Computed values

Formula  Case  Functional  Remark  Surface excess energy per unit area relative to the parent crystal, averaged over both sides [J m-2]  Energy with respect to the bulk monoclinic (P21/c) phase [meV per cation]  abs(E_vac(top face) − E_vac(bottom face)) [eV]
substrate-free ZrO2 film 8 cation layers thick, cut parallel to the (100) plane of the tetragonal P42/nmc crystal  indexed on a 3.6 × 3.6 × 5.2 Å cell, in-plane lattice relaxed, with areas as cut, bare  PBEsol on r2SCAN+rVV10 geometries  not checked against measurements; the film left that phase as it relaxed, and what it became depends on the search  0.793  310.2  0.00